With SevenNet-l3i5 (machine-learned potential), we obtain for AgNi₇ (space group No. 166) a formation energy of 0.12 eV per atom.
Calculations on Ca3MgIn16 (space group Pm) with rMS-RPBEl (remark: doubtful: it includes the strain energy of another functional's geometry) yield a formation energy of -0.16 eV per atom.
Calculations on CoTi₂Te₄ (space group No. 12) with optB88-vdW (remark: doubtful: it includes the strain energy of another functional's geometry) yield a formation energy of -0.53 eV per atom.
With r2SCAN, we obtain for Sn₃PtS₇Te (space group No. 160) a formation energy of -0.42 eV per atom.
With PBEsol, we obtain for SrCaSnPbTe₄ (space group No. 10) a formation energy of -0.97 eV per atom.
With PBEsol, we obtain for Sn3Cd3Se5Te (space group P4mm) a formation energy of -0.41 eV per atom.
With HSE06, we obtain for CdZn₂Se₃ (space group No. 156) a formation energy of -0.81 eV per atom.
With r2SCAN, we obtain for Fe₅In (space group No. 65) (remark: doubtful: it includes the strain energy of another functional's geometry) a formation energy of 0.13 eV per atom.
With LDA, we obtain for YHf4Co5 (space group P4/mmm) (remark: doubtful: it includes the strain energy of another functional's geometry) a formation energy of -0.38 eV per atom.
Calculations on Ga5B2P4Sb3 (space group R3m) with r2SCAN yield a formation energy of -0.17 eV per atom.
With PBEsol, we obtain for VCo₄Ge₆ (space group No. 121) a formation energy of -0.19 eV per atom.
With LDA, we obtain for V₂Al (space group No. 69) (remark: doubtful: it includes the strain energy of another functional's geometry) a formation energy of -0.13 eV per atom.
With LDA, we obtain for Ba2ZrTiO6 (space group P4/mmm) a formation energy of -3.57 eV per atom.
Calculations on RhPd (space group No. 141) with MACE-MPA-0 (machine-learned potential) yield a formation energy of 0.08 eV per atom.
Calculations on MgCrSi4O10 (space group P4/ncc) with r2SCAN yield a formation energy of -2.85 eV per atom.
Calculations on WRhPtPd (space group No. 99) with PBEsol yield a formation energy of -0.20 eV per atom.